HISS run on N on O's site in amorphous Ga2O3, at an O site originally bonded to Ga at 1.82 Å, Ga at 1.91 Å, Ga at 1.95 Å (remark: a learned potential made the glass; not checked against measurements, and a related check on crystals missed; a single hole may be bound too weakly; one site in one model) finished: donor ionization energy (+1/0) = 2.19 eV, (0/−1) defect level below the bottom of the conduction band = 1.68 eV, (+1/0) defect level above the top of the valence band = 2.53 eV, acceptor ionization energy (0/−1) = 3.04 eV
r²SCAN run on GaP (gallium(III) phosphide) in F-43m, [110] tensile deformation with full transverse and shear relaxation finished: minimum acoustic wave modulus ρv_min² (22.5% strain in tension) = 5.4 GPa